Computed values

| compound | symmetry | case | functional | remark | result |
|---|---|---|---|---|---|
| anatase titanium dioxide | I4<sub>1</sub>/amd, #141 | Se<sub>O</sub> defect | r2SCAN | - | closest selenium–oxygen distance, charge state +6 1.71 angstrom; Δr(Se) from the lattice site, q = +6 1.89 angstrom; closest selenium–oxygen distance, charge state +2 1.91 angstrom; Δr(Se) from the lattice site, q = +2 1.09 angstrom; closest selenium–titanium distance, charge state 0 2.35 angstrom; Δr(Se) from the lattice site, q = 0 0.83 angstrom |
| cubic yttrium oxide | Ia-3, #206 | Se<sub>O</sub> defect | r2SCAN | - | closest selenium–oxygen distance, charge state +6 1.72 angstrom; Δr(Se) from the lattice site, q = +6 2.40 angstrom; closest selenium–oxygen distance, charge state +4 1.79 angstrom; Δr(Se) from the lattice site, q = +4 2.02 angstrom; closest selenium–oxygen distance, charge state +2 1.88 angstrom; Δr(Se) from the lattice site, q = +2 1.34 angstrom |
| B-Ta2O5 | C2/c | Se on O's site, on the 8f site with 2 Ta neighbours at a mean 1.92 Å | DD-RSH-CAM | - | closest selenium–oxygen distance, charge state +6 1.62 angstrom; Δr(Se) from the lattice site, q = +6 1.48 angstrom; closest selenium–oxygen distance, charge state +4 1.69 angstrom; Δr(Se) from the lattice site, q = +4 1.36 angstrom; closest selenium–tantalum distance, charge state 0 2.37 angstrom; Δr(Se) from the lattice site, q = 0 0.81 angstrom |
| ferroelectric orthorhombic hafnium oxide | - | Se<sub>O</sub> defect, lattice site of multiplicity 4 and Wyckoff letter a, bonded to 3 Hf and 1 O, bond lengths averaging 2.21 Å | DD-RSH-CAM | this charge state isn't settled | closest selenium–oxygen distance, charge state +4 1.75 angstrom; Δr(Se) from the lattice site, q = +4 1.31 angstrom; closest selenium–oxygen distance, charge state +2 1.84 angstrom; Δr(Se) from the lattice site, q = +2 0.17 angstrom; closest selenium–hafnium distance, charge state 0 2.42 angstrom; Δr(Se) from the lattice site, q = 0 0.46 angstrom |